Computed values

We ran transition-state theory on HSE06-D3(BJ)//r2SCAN+rVV10 with a CCSD(T) cluster correction on the etch step (*Si)(*SiH)2SiH + HCl(g) → (*SiH)2SiHCl + *SiH (HCl breaking the Si-Si back bond) on H-Si(110) surface with each top Si atom singly terminated (1.25 nm² cell) (remark: r2SCAN+rVV10 missed its lab check on barriers) and found that its log10 of the elementary-step rate per free surface site in s⁻¹ from the gas at p = 1 Torr and T = 25 °C is -36.2, its log10 of the elementary-step rate per free surface site in s⁻¹ from the gas at p = 1 Torr and T = 250 °C is -19.3, its log10 of the elementary-step rate per free surface site in s⁻¹ from the gas at p = 1 Torr and T = 600 °C is -10.2 and its log₁₀[k(25 °C)/s⁻¹] for reaction from the adsorbed complex is -29.5.
We ran transition-state theory on HSE06-D3(BJ)//r2SCAN+rVV10 with a ωB97M-V cluster correction on the etch step (*O)3SiF + COF2(g) → (*O)2SiF2 + *OCOF (COF2 breaking the Si-O back bond) on single-silanol-terminated (101) surface of α-cristobalite SiO2 with a hydroxyl density of 4.9 nm⁻² (1.63 nm² cell) (remark: r2SCAN+rVV10 missed its lab check on barriers) and found that its log10 of the elementary-step rate per free surface site in s⁻¹ from the gas at p = 1 Torr and T = 25 °C is -27.4, its log10 of the elementary-step rate per free surface site in s⁻¹ from the gas at p = 1 Torr and T = 250 °C is -15.3, its log10 of the elementary-step rate per free surface site in s⁻¹ from the gas at p = 1 Torr and T = 600 °C is -8.7, its log₁₀[k(25 °C)/s⁻¹] for reaction from the adsorbed complex is -22.6, its log₁₀[k(250 °C)/s⁻¹] for reaction from the adsorbed complex is -8.0 and its log₁₀[k(600 °C)/s⁻¹] for reaction from the adsorbed complex is -0.3.
We ran transition-state theory on RPBE//r2SCAN+rVV10 on the reaction SnH4(g) → SnH3* + H* (dissociative adsorption) at neighbouring atoms of two dimers in one row (bare Ge and bare Ge) on clean Si(001)-2×1 (2.36 nm² cell) (remark: r2SCAN+rVV10 missed its lab check on barriers; a barrierless path may exist; a state with two lone dangling bonds may have a lower, spin-polarized form) and found that its common logarithm of the barrier-crossing frequency per free site, in s⁻¹, from the gas at 1 Torr and 400 °C is 0.4, its common logarithm of the barrier-crossing frequency per free site, in s⁻¹, from the gas at 1 Torr and 600 °C is 0.9, its common logarithm of the barrier-crossing frequency per free site, in s⁻¹, from the gas at 1 Torr and 800 °C is 1.2 and its common logarithm of the barrier-crossing frequency per free site, in s⁻¹, from the gas at 1 Torr and 1000 °C is 1.5.
When the etch step (*Ge)3GeBr + HBr(g) → (*Ge)2GeBr2 + *GeH (HBr breaking the Ge-Ge back bond) on Ge(111), with one Br on each top Ge atom (1.25 nm² cell) is calculated with transition-state theory on HSE06-D3(BJ)//r2SCAN+rVV10 with a ωB97M-V cluster correction (remark: r2SCAN+rVV10 missed its lab check on barriers), the log10 of the elementary-step rate per free surface site in s⁻¹ from the gas at p = 1 Torr and T = 25 °C is -55.4, the log10 of the elementary-step rate per free surface site in s⁻¹ from the gas at p = 1 Torr and T = 250 °C is -30.5, the log10 of the elementary-step rate per free surface site in s⁻¹ from the gas at p = 1 Torr and T = 600 °C is -17.2, the log₁₀[k(25 °C)/s⁻¹] for reaction from the adsorbed complex is -49.4 and the log₁₀[k(250 °C)/s⁻¹] for reaction from the adsorbed complex is -23.5.